DFT results

[r2SCAN+U+rVV10] LiTl2VCl5 [No. 36]: hull distance = 30 meV per atom, crystallographic density D_x = 4.75 g/cm³, formation energy with SOC = -1.458 eV per atom
[DFT (r2SCAN)] ordered Hf0.5Ti0.5As [No. 160]: Drude plasma frequency = 1.38 eV, v_F,rms = 2.49 ×10⁵ m/s, λ × ρ_0 = 68.3 ×10⁻¹⁶ Ω m², smallest principal plasma frequency = 0.96 eV, maximum plasma frequency = 1.54 eV, best-axis ρλ = 54.9 ×10⁻¹⁶ Ω m²
[hybrid DFT (HSE06)] AlCrS3 [No. 36]: computed band gap = 2.11 eV
[DFT (r2SCAN)] ordered BaAu2Ge1.5Si0.5 [No. 115]: B_0 = 76 GPa